Computed values

- Mn2CoPt2Cu3 (space group Amm2): PET-OMat-S (machine-learned potential) formation enthalpy -0.1 eV atom⁻¹
- Ge₃InO (space group Cmcm, orthorhombic): DFT-PBEsol formation enthalpy -0.1 eV atom⁻¹
- Au₂Ag₂Sn₃ (space group Amm2, orthorhombic): DFT-PBEsol formation enthalpy 0.0 eV atom⁻¹
- Rb₂CdSiTe₄ (space group I4̄2m, tetragonal): PET-OMAD-S (machine-learned potential) formation enthalpy -0.6 eV atom⁻¹
- TiCo₇ (space group P6̄m2, hexagonal): MS-PBEl (remark: doubtful: it includes the strain energy of another functional's geometry) formation enthalpy -0.1 eV atom⁻¹
- Sc4AgNi2Mg (space group R-3m): BEEF-vdW formation enthalpy -0.2 eV atom⁻¹
- TiHfCN (space group P4/mmm): DFT-PBEsol (remark: doubtful: two programs disagree under PBEsol) formation enthalpy -1.5 eV atom⁻¹
- Pt₃Co₄Ni (space group Pm, monoclinic): MACE-MPA-0 (machine-learned potential) formation enthalpy 0.0 eV atom⁻¹
- AgSnBi (space group Fddd, orthorhombic): DFT-PBEsol formation enthalpy 0.0 eV atom⁻¹
- Zr₅AlC₂ (space group P6̄m2, hexagonal): DFT-PBEsol formation enthalpy -0.6 eV atom⁻¹
- Mo₂Se₃Te (space group Cm, monoclinic): r²SCAN+D3(BJ) formation enthalpy -0.5 eV atom⁻¹
- GaAl₆BN₈ (space group P3m1, trigonal): DFT (LDA) (remark: doubtful: it includes the strain energy of another functional's geometry) formation enthalpy -1.5 eV atom⁻¹
- La₂InSi₂ (space group C2/m, monoclinic): DFT-r2SCAN formation enthalpy -0.7 eV atom⁻¹
- HfNb₂Cu (space group P4/mmm, tetragonal): DFT-r2SCAN formation enthalpy 0.1 eV atom⁻¹
- Au₂ZnSiS₃Se (space group Cm, monoclinic): PET-OMat-S (machine-learned potential) formation enthalpy -0.3 eV atom⁻¹
- IrPt (space group R3̄m, rhombohedral): MS-B86bl formation enthalpy 0.1 eV atom⁻¹
- WRu₂Ni₃Al₄ (space group P4mm, tetragonal): AM05 (remark: doubtful: it includes the strain energy of another functional's geometry) formation enthalpy -0.5 eV atom⁻¹
- Y₂AuCd (space group Fm3̄m, cubic): BLYP formation enthalpy -0.6 eV atom⁻¹
- MgZnGaAl₂ (space group I4mm, tetragonal): PET-OMAD-S (machine-learned potential) formation enthalpy 0.0 eV atom⁻¹
- Ga7N5P2 (space group R3m): DFT-PBEsol formation enthalpy -0.3 eV atom⁻¹
- Rh5Co (space group P-3m1): DFT-r2SCAN (remark: doubtful: it includes the strain energy of another functional's geometry) formation enthalpy 0.0 eV atom⁻¹
- Rb2GeBr4 (space group I4/mmm): DFT-r2SCAN formation enthalpy -1.5 eV atom⁻¹
- Hf₂SnV₂Te₁₀ (space group P3̄m1, trigonal): DFT-PBEsol (remark: doubtful: it includes the strain energy of another functional's geometry) formation enthalpy -0.5 eV atom⁻¹
- RbNaPb₂Sb₂ (space group P3m1, trigonal): DFT-PBEsol formation enthalpy -0.2 eV atom⁻¹